formula; space group; case; experiment; theory; remark; result
monoclinic GeSi₂; Cm; neutral missing Ge atom (V_Ge) (site 4 of 4), Ge-rich case, periodic cell with 36 atoms; -; r2SCAN meta-GGA; doubtful: it includes the strain energy of another functional's geometry; defect formation energy 4.0 eV
GaAlO3; R-3; (10-11) surface, 4.1 Å film; -; DFT-LDA; -; E_vac − E_CBM 4.1 eV
monoclinic Pt₂GeSi; P2₁/m; (010) surface, thickness t = 3.6 Å; -; GGA-PBEsol; -; "mean NN distance 2.424 Å; slab thickness between the outermost nuclei 3.000 Å; shortest interatomic distance 2.389 Å"
tetragonal Mg₂TeSe; P-4m2; -; -; GGA-PBE; -; "maximum zone-centre vibrational frequency of the computational cell 295.5 cm^-1; ΔH_mix relative to MgTe (F-43m) and MgSe (F-43m) 19.06 meV atom⁻¹"
zinc-blende SiGe; -; (110) surface, H-passivated thin film, t = 13.8 Å; Si0.5Ge0.5 (alloy, amorphous): optical gap 1.45 eV (film, hydrogenated a-Si,Ge:H, about 50 at.% Ge, glow discharge, Tauc plot); HSE06@PBE; -; calculated bandgap energy 1.5 eV
rhombohedral SnSiGe₂; R3m; (11-20) surface, H-passivated thin film, t = 8.2 Å; -; PBE+D3; -; calculated bandgap energy 1.0 eV
tetragonal Ga₂NAs; P-4m2; -; -; HSE06 hybrid DFT; -; calculated bandgap energy 0.0 eV
Mg3SSeTe; Imm2; Br substituting for S, 1 in 5; -; r2SCAN meta-GGA; -; substitution energy 2.0 eV